MgVReO7 in R3 by r2SCAN meta-GGA -> D_calc 3.38 g/cm3, E_hull (compound itself excluded from the hull) 80 meV per atom, cohesion energy 5.63 eV atom⁻¹
GeP₂H₂ in Fdd2 by r2SCAN meta-GGA -> enthalpy of formation 0.01 eV atom⁻¹
ScRu2Al in Fm-3m by GGA-PBE -> average volume per atom 15.0 A^3/atom
CuNi₃MnMg in R3m by r2SCAN meta-GGA -> enthalpy of formation -0.12 eV atom⁻¹
CsAg3Se2 in P-3m1 by HSE06 hybrid DFT -> enthalpy of formation -0.56 eV atom⁻¹
TlAgI2 in I4/mcm by r2SCAN meta-GGA -> magnetic moment per atom 0.00 μB/atom
ZnGeF₆ in R3 by HSE06 hybrid DFT -> magnetic moment per atom 0.00 μB/atom
FeOBr in Pmmn by r2SCAN+rVV10 -> D_calc 4.73 g/cm3, cohesion energy 4.33 eV atom⁻¹
MnZnO₂ in Pmn2₁ by HSE06 hybrid DFT -> bandgap calculated with the HSE06 hybrid functional 1.82 eV
MoVCrO₆ in C2/m by r2SCAN meta-GGA -> average volume per atom 10.2 A^3/atom
Pt₂HfB in P6₂22 by r2SCAN meta-GGA -> enthalpy of formation -0.81 eV atom⁻¹
cubic perovskite SrLiF₃ by G0W0 with the Bethe-Salpeter equation (from r2SCAN) -> theoretical G0W0+BSE optical gap 10.86 eV, lowest direct exciton energy (G0W0+BSE) 10.94 eV, theoretical exciton binding energy included in the optical gap 1.17 eV
Cr₂Sr₃H₂O₅ in I4/mmm by GGA-PBE -> average volume per atom 13.3 A^3/atom
GaK in Pnma by r2SCAN meta-GGA -> average volume per atom 35.9 A^3/atom
AgTmSi in P6̄2m by r2SCAN meta-GGA -> D_calc 8.80 g/cm3, E_hull (compound itself excluded from the hull) -41 meV per atom, DOS at the Fermi level 0.13 per eV per atom
Co₄W₇B₇Te₂ in Cm by r2SCAN+rVV10 -> average volume per atom 12.4 A^3/atom
KNi6N2 in Fd-3m by r2SCAN+rVV10 -> magnetic moment per atom 0.00 μB/atom
MgCoTe2 in I-42d by r2SCAN+rVV10 -> E(lowest non-altermagnetic order) − E(lowest altermagnetic order) 16.5 meV per magnetic atom
ZnBaSi in P6₃/mmc by r2SCAN meta-GGA -> magnetic moment per atom 0.00 μB/atom
Mg2MnO3 in P2/c by r2SCAN+U -> average volume per atom 9.9 A^3/atom
V₂O₃F in Pca2₁ by r2SCAN+U+rVV10 -> D_calc 4.33 g/cm3, E_hull (compound itself excluded from the hull) 64 meV per atom; vs measured: V2O3F (rutile, P42/mnm): density = 4.57 g/cm³ (X-ray density, X-ray cell)
Re₁₃Ce₈B₁₂ in R3̄m by r2SCAN meta-GGA -> D_calc 12.90 g/cm3, E_hull (compound itself excluded from the hull) -27 meV per atom, cohesion energy 6.61 eV atom⁻¹, DOS at the Fermi level 0.86 per eV per atom
BiTeBr in P3m1 by optB86b-vdW -> average volume per atom 34.9 A^3/atom
Fe₄Ba₄O₉F₂ in P2 by r2SCAN meta-GGA -> average volume per atom 14.3 A^3/atom
CsMnHfAsS2 in Cmcm by r2SCAN+rVV10 -> D_calc 5.49 g/cm3, cohesion energy 4.67 eV atom⁻¹
Al₂MgSe₄ in P3m1 by HSE06 hybrid DFT -> average volume per atom 23.8 A^3/atom
CoFe₂B in Pna2₁ by GGA-PBE -> enthalpy of formation -0.23 eV atom⁻¹
SnSr₂O₄ in P4₂/ncm by r2SCAN meta-GGA -> D_calc 5.71 g/cm3, E_hull (compound itself excluded from the hull) -11 meV per atom, cohesion energy 5.24 eV atom⁻¹
CoO2H in Pnnm by r2SCAN meta-GGA -> enthalpy of formation -1.23 eV atom⁻¹
Ti₃La₂Tl₂O₁₀ in C2/m by r2SCAN meta-GGA -> D_calc 6.96 g/cm3, E_hull (compound itself excluded from the hull) 10 meV per atom, cohesion energy 6.28 eV atom⁻¹
Fe₆Na₃O₁₀ in Cm by r2SCAN+U (remark: the magnetic order is undecided) -> maximum on-site magnetic moment 4.01 μ_B, Js 0.19 T, magnitude of the spin polarization at the Fermi level 14 %, E(lowest non-FM order) − E(FM) -50 meV per magnetic atom
NiTl₃Cl₅ in I4/mcm by GGA-PBE -> average volume per atom 30.0 A^3/atom